one CH4 molecule on free-standing monolayer h-BN with a ten-atom hole (two fused rings) whose 8 rim atoms each carry one H (the relaxed defect's two sides differ, and one is called the upper) was studied in transition-state theory on RPBE-D3(0) on r2SCAN+rVV10 geometries (remark: not checked against measurements; rough, by a factor of ten or more; no tunnelling), where its decadic logarithm of the sheet penetration rate (s⁻¹ per opening, from free gas at 1 bar, 25 °C) equals 3.9 and its decadic logarithm of the sheet penetration rate (s⁻¹ per opening, from free gas at 1 bar, 400 °C) equals 5.4.

a single NH3 molecule on a suspended graphene membrane with one hydrogen-passivated pore (six atoms of one ring removed, 6 edge sites, one H per site) was studied in transition-state theory on RPBE-D3(0) on r2SCAN+rVV10 geometries (remark: not checked against measurements; rough, by a factor of ten or more; no tunnelling), where its decadic logarithm of the sheet penetration rate (s⁻¹ per opening, from free gas at 1 bar, 25 °C) equals -24.5 and its decadic logarithm of the sheet penetration rate (s⁻¹ per opening, from free gas at 1 bar, 400 °C) equals -8.3.

Within transition-state theory on rev-vdW-DF2 on r2SCAN+rVV10 geometries, one Ar atom on free-standing graphene with a six-atom hole (one ring) whose 6 rim atoms each carry one H (remark: not checked against measurements; rough, by a factor of ten or more; no tunnelling) is found to have a decadic logarithm of the sheet penetration rate (s⁻¹ per opening, from free gas at 1 bar, 25 °C) of -29.8 and a decadic logarithm of the sheet penetration rate (s⁻¹ per opening, from free gas at 1 bar, 400 °C) of -9.9.